formula	space group	case	method	remark	isotropic component of the boron-11 hyperfine interaction [MHz]	b(¹¹B) (A∥ = a + 2b) [MHz]
BN	F-43m	C on B's site next to C on B's site, charge +1, spin 1/2, about Cs symmetry, nucleus: B with 4 N at 1.55 to 1.57 Å, 2.35 Å from the atom with the most spin, mean of 2 alike	HSE	in a test radical the isotropic part was over 25% off the all-electron value	19.1	1.56
α-quartz O2Si	-	boron–lithium defect pair (B_Si–Li_i), charge +1, spin 1/2, about C1 symmetry, nucleus: B with 3 O at 1.35 to 1.41 Å, part of the defect, 2.49 Å from the atom with the most spin	r2SCAN on HSE06 geometries	in a test radical the isotropic part was over 25% off the all-electron value	-0.57	1.14